DFT results

When inverse spinel NiFe$_2$O$_4$ (#74) is calculated with r2SCAN+U, the rms displacement at 298 K (Ni, a) is 0.065 Å, the rms displacement at 298 K (Ni, b) is 0.063 Å, the rms displacement at 298 K (Ni, c) is 0.064 Å, the rms displacement at 298 K (Fe, a) is 0.062 Å, the rms displacement at 298 K (Fe, b) is 0.066 Å and the rms displacement at 298 K (Fe, c) is 0.064 Å.
When PtS2 (R-3m) is calculated with r2SCAN+rVV10, the rms displacement at 298 K (Pt, c) is 0.118 Å, the rms displacement at 298 K (Pt, perpendicular to c) is 0.062 Å, the rms displacement at 298 K (S, c) is 0.120 Å and the rms displacement at 298 K (S, perpendicular to c) is 0.079 Å.
We ran r²SCAN on Sr$_2$Zn$_2$As$_3$ (#12) and found that its rms displacement at 298 K (As, a) is 0.090 Å, its rms displacement at 298 K (As, b) is 0.091 Å and its rms displacement at 298 K (As, c) is 0.087 Å.
When RbTi2(PO4)3 (R-3c) is calculated with r²SCAN, the rms displacement at 298 K (Rb, c) is 0.077 Å, the rms displacement at 298 K (Rb, perpendicular to c) is 0.180 Å, the rms displacement at 298 K (Ti, c) is 0.060 Å, the rms displacement at 298 K (Ti, perpendicular to c) is 0.067 Å, the rms displacement at 298 K (P, c) is 0.063 Å and the rms displacement at 298 K (P, perpendicular to c) is 0.067 Å.
When La$_3$AlCrS$_7$ (#4) is calculated with r²SCAN, the rms displacement at 298 K (La, a) is 0.088 Å, the rms displacement at 298 K (La, b) is 0.105 Å, the rms displacement at 298 K (La, c) is 0.088 Å, the rms displacement at 298 K (Al, a) is 0.097 Å, the rms displacement at 298 K (Al, b) is 0.082 Å and the rms displacement at 298 K (Al, c) is 0.096 Å.
We ran r2SCAN+rVV10 on ordered Sr$_{0.5}$Ca$_{0.5}$P (#189) and found that its rms displacement at 298 K (Sr, c) is 0.088 Å, its rms displacement at 298 K (Sr, perpendicular to c) is 0.090 Å, its rms displacement at 298 K (Ca, c) is 0.093 Å, its rms displacement at 298 K (Ca, perpendicular to c) is 0.091 Å, its rms displacement at 298 K (P, c) is 0.086 Å and its rms displacement at 298 K (P, perpendicular to c) is 0.095 Å.
When Bi$_3$O$_4$Cl (#15) is calculated with r²SCAN, the rms displacement at 298 K (Bi, a) is 0.099 Å, the rms displacement at 298 K (Bi, b) is 0.096 Å, the rms displacement at 298 K (Bi, c) is 0.098 Å, the rms displacement at 298 K (O, a) is 0.124 Å, the rms displacement at 298 K (O, b) is 0.124 Å and the rms displacement at 298 K (O, c) is 0.114 Å.
When MoCr$_2$Si$_6$ (#21) is calculated with r²SCAN, the rms displacement at 298 K (Mo, a) is 0.041 Å, the rms displacement at 298 K (Mo, b) is 0.044 Å, the rms displacement at 298 K (Mo, c) is 0.046 Å, the rms displacement at 298 K (Cr, a) is 0.051 Å, the rms displacement at 298 K (Cr, b) is 0.049 Å and the rms displacement at 298 K (Cr, c) is 0.050 Å.
We ran r2SCAN+rVV10 on BaSrCa$_2$Te$_4$ (#10) and found that its rms displacement at 298 K (Ba, a) is 0.106 Å, its rms displacement at 298 K (Ba, b) is 0.103 Å, its rms displacement at 298 K (Ba, c) is 0.107 Å, its rms displacement at 298 K (Sr, a) is 0.109 Å, its rms displacement at 298 K (Sr, b) is 0.110 Å and its rms displacement at 298 K (Sr, c) is 0.114 Å.
We ran r2SCAN+U on Ag2NiO2 (R-3m) and found that its rms displacement at 298 K (Ag, c) is 0.087 Å, its rms displacement at 298 K (Ag, perpendicular to c) is 0.099 Å, its rms displacement at 298 K (Ni, c) is 0.080 Å, its rms displacement at 298 K (Ni, perpendicular to c) is 0.068 Å, its rms displacement at 298 K (O, c) is 0.112 Å and its rms displacement at 298 K (O, perpendicular to c) is 0.105 Å.
When LaB$_2$O$_4$F (#61) is calculated with r²SCAN, the rms displacement at 298 K (La, a) is 0.079 Å, the rms displacement at 298 K (La, b) is 0.073 Å, the rms displacement at 298 K (La, c) is 0.077 Å, the rms displacement at 298 K (B, a) is 0.116 Å, the rms displacement at 298 K (B, b) is 0.075 Å and the rms displacement at 298 K (B, c) is 0.077 Å.
When Pd2Se3 (Cmcm) is calculated with r2SCAN+rVV10, the rms displacement at 298 K (Pd, a) is 0.106 Å, the rms displacement at 298 K (Pd, b) is 0.132 Å, the rms displacement at 298 K (Pd, c) is 0.101 Å, the rms displacement at 298 K (Se, a) is 0.112 Å, the rms displacement at 298 K (Se, b) is 0.125 Å and the rms displacement at 298 K (Se, c) is 0.119 Å.
We ran r²SCAN on Cs(NH$_3$)NH$_2$ (#62) and found that its rms displacement at 298 K (H, a) is 0.236 Å, its rms displacement at 298 K (H, b) is 0.276 Å and its rms displacement at 298 K (H, c) is 0.236 Å.
When Mg$_2$HgZn$_2$Se$_5$ (#119) is calculated with r2SCAN+rVV10, the rms displacement at 298 K (Mg, c) is 0.120 Å, the rms displacement at 298 K (Mg, perpendicular to c) is 0.121 Å, the rms displacement at 298 K (Hg, c) is 0.164 Å, the rms displacement at 298 K (Hg, perpendicular to c) is 0.180 Å, the rms displacement at 298 K (Zn, c) is 0.126 Å and the rms displacement at 298 K (Zn, perpendicular to c) is 0.125 Å.
We ran r2SCAN+rVV10 on K$_4$BaV$_2$S$_8$ (#72) and found that its rms displacement at 298 K (K, a) is 0.162 Å, its rms displacement at 298 K (K, b) is 0.179 Å, its rms displacement at 298 K (K, c) is 0.157 Å, its rms displacement at 298 K (Ba, a) is 0.121 Å, its rms displacement at 298 K (Ba, b) is 0.118 Å and its rms displacement at 298 K (Ba, c) is 0.108 Å.
When La$_6$MnGe$_2$S$_{14}$ (#143) is calculated with r²SCAN, the rms displacement at 298 K (S, c) is 0.094 Å and the rms displacement at 298 K (S, perpendicular to c) is 0.095 Å.
We ran r2SCAN+rVV10 on Hf$_2$TiS$_6$ (#12) and found that its rms displacement at 298 K (Hf, a) is 0.107 Å, its rms displacement at 298 K (Hf, b) is 0.074 Å, its rms displacement at 298 K (Hf, c) is 0.106 Å, its rms displacement at 298 K (Ti, a) is 0.167 Å, its rms displacement at 298 K (Ti, b) is 0.125 Å and its rms displacement at 298 K (Ti, c) is 0.109 Å.
When BaSrMgSb$_2$ (#36) is calculated with r2SCAN+rVV10, the rms displacement at 298 K (Mg, a) is 0.103 Å, the rms displacement at 298 K (Mg, b) is 0.114 Å, the rms displacement at 298 K (Mg, c) is 0.131 Å, the rms displacement at 298 K (Sb, a) is 0.092 Å, the rms displacement at 298 K (Sb, b) is 0.104 Å and the rms displacement at 298 K (Sb, c) is 0.126 Å.
When BaSeO3 (P21/m) is calculated with r²SCAN, the rms displacement at 298 K (Ba, a) is 0.092 Å, the rms displacement at 298 K (Ba, b) is 0.102 Å, the rms displacement at 298 K (Ba, c) is 0.103 Å, the rms displacement at 298 K (Se, a) is 0.092 Å, the rms displacement at 298 K (Se, b) is 0.101 Å and the rms displacement at 298 K (Se, c) is 0.094 Å.
We ran r²SCAN on Rb$_2$KHoF$_6$ (#14) and found that its rms displacement at 298 K (Ho, a) is 0.113 Å, its rms displacement at 298 K (Ho, b) is 0.109 Å, its rms displacement at 298 K (Ho, c) is 0.113 Å, its rms displacement at 298 K (F, a) is 0.184 Å, its rms displacement at 298 K (F, b) is 0.183 Å and its rms displacement at 298 K (F, c) is 0.191 Å.
When Sr$_4$PtTi$_3$O$_{12}$ (#83) is calculated with r²SCAN, the rms displacement at 298 K (O, c) is 0.093 Å and the rms displacement at 298 K (O, perpendicular to c) is 0.089 Å.
When ScWMoO$_6$ (#163) is calculated with r2SCAN+U, the rms displacement at 298 K (Sc, c) is 0.091 Å, the rms displacement at 298 K (Sc, perpendicular to c) is 0.061 Å, the rms displacement at 298 K (W, c) is 0.061 Å, the rms displacement at 298 K (W, perpendicular to c) is 0.051 Å, the rms displacement at 298 K (Mo, c) is 0.054 Å and the rms displacement at 298 K (Mo, perpendicular to c) is 0.055 Å.
We ran r²SCAN on monoclinic Gd$_2$W$_3$O$_{12}$ and found that its rms displacement at 298 K (O, a) is 0.100 Å, its rms displacement at 298 K (O, b) is 0.100 Å and its rms displacement at 298 K (O, c) is 0.103 Å.
When SrPdIn4 (Cmcm) is calculated with r²SCAN, the rms displacement at 298 K (Sr, a) is 0.102 Å, the rms displacement at 298 K (Sr, b) is 0.098 Å, the rms displacement at 298 K (Sr, c) is 0.117 Å, the rms displacement at 298 K (Pd, a) is 0.096 Å, the rms displacement at 298 K (Pd, b) is 0.099 Å and the rms displacement at 298 K (Pd, c) is 0.102 Å.